Crystal	Case	Functional	Remark	Electronic contribution to the mean static polarizability [Å³]
gaseous SnCl2(PMe3)	name: dichloro(trimethylphosphine)tin	ωB97M-V without VV10//ωB97X-D3(BJ)	not checked against measurements	20.6
gaseous GeFCl3	name: trichlorofluorogermane	ωB97M-V without VV10//ωB97X-D3(BJ)	not checked against measurements	10.3
gaseous RuI(CO)4	name: tetracarbonyliodoruthenium	ωB97M-V without VV10//ωB97X-D3(BJ)	not checked against measurements	20.0
gaseous GeCl2(NHMe2)	name: dichloro(dimethylamine)germanium	ωB97M-V without VV10//ωB97X-D3(BJ)	not checked against measurements	14.7
gaseous SiF2(NH3)	name: amminedifluorosilicon	ωB97M-V without VV10//ωB97X-D3(BJ)	not checked against measurements	6.85
gaseous PO2I	name: iododioxophosphorus	ωB97M-V without VV10//ωB97X-D3(BJ)	not checked against measurements	9.02
gaseous ScCl3	name: scandium trichloride	ωB97M-V without VV10//ωB97X-D3(BJ)	not checked against measurements	11.2
gaseous Ru(acac)3	name: tris(acetylacetonato)ruthenium	ωB97M-V without VV10//ωB97X-D3(BJ)	not checked against measurements	37.7